Computed values

At the ωB97M-V/SMD//B3LYP-D4 with 12 explicit outer waters and a learned potential's vibrations level, the aqueous conversion of [Ce(C2HO4)(H2O)7]²⁺ (capped square antiprismatic, doublet, ligand bound by 2 carboxyl O, protonated at carboxyl O) to [Ce(C2HO4)(H2O)8]²⁺ (capped square antiprismatic, doublet, ligand bound by 1 carboxyl O, protonated at carboxyl O) (balanced by liquid water; ligand, in any protonation state: oxalate) (remark: not checked against measurements; unsure by about 10 kJ/mol) shows a ΔG° at 25 °C of 2.0 kJ/mol.
According to r2SCAN-D4/SMD//B3LYP-D4 with no outer waters, the aqueous conversion of [NbF5(H2O)2] (pentagonal bipyramidal, singlet) to [NbF5(H2O)] (octahedral, singlet) (H₂O(l) used to balance the equation) (remark: not checked against measurements) has a ΔG° at 25 °C of -3.9 kJ/mol.